Computed values

nitrogen at the Σ5 (310)[001] symmetric tilt grain boundary in bcc molybdenum (most stable site, solute coverage of 1 atom per 0.78 nm²) was studied in r2SCAN, where its shortest N–Mo interatomic distance involving the solute equals 2.11 Å, its Bader charge on the N solute atom equals -1.50 e and its atomic volume of the N solute (Voronoi) equals 10.2 Å³. Within r2SCAN, N at the coincidence interface of Mo(110) with TiN(001) (most stable site, one solute atom per 0.84 nm², matched at 12:10 surface cells, rotated by 26.2°, TiN strained by -1.9% and -4.1%) (remark: an idealized interface, with no sites tried inside the TiN) is found to have a shortest N–Mo interatomic distance involving the solute of 2.02 Å, a shortest N–Ti interatomic distance involving the solute of 2.08 Å, a Bader charge on the N solute atom of -1.54 e and an atomic volume of the N solute (Voronoi) of 10.3 Å³.